First-principles data

- Au4Al (I4/m): HSE06 calculated VBM–CBM gap 0.00 eV [experiment: Au4Al (P213): band gap 0 eV (a metal, no gap)]
- 1T-VSe2, biaxial ε_∥ = -1.6%, (0001) plane: rVV10 average volume per atom 20.4 Å³ per atom
- SrLa2S2F4 (I4/mmm), +0.5% biaxial strain in the (001) plane: PBEsol lowest zone-center optical phonon frequency (negative if imaginary) 71.82 cm^-1
- Ti4GaC2As (P-6m2): LAK density of states within about 0.2 eV of the Fermi energy 0.504 states/eV per atom
- trigonal AgC2N3 (P3_121), uniaxial strain ∥ [1-100]: +3%, transverse dimensions constant: HSE06 calculated VBM–CBM gap 4.58 eV
- K5AuO2S (P4/mmm): HSE06 lowest zone-center optical phonon frequency (negative if imaginary) 51.47 cm^-1
- InGaAl3Sb5 (R3m): r2SCAN average volume per atom 30.4 Å³ per atom
- SnCu (Cmcm): r2SCAN calculated VBM–CBM gap 0.00 eV
- Ta2NbWRu2 (Cmmm), at 10 GPa: PBEsol density of states within about 0.2 eV of the Fermi energy 0.674 states/eV per atom
- TiGeSi (F222): LAK average volume per atom 15.1 Å³ per atom
- Hg7S5SeTe (R3m): LDA (remark: doubtful: it includes the strain energy of another functional's geometry) ΔE_f -0.13 eV atom⁻¹
- Cs2AgCl (P4/mmm): MGGAC (remark: doubtful) effective mass of electrons 0.74 m0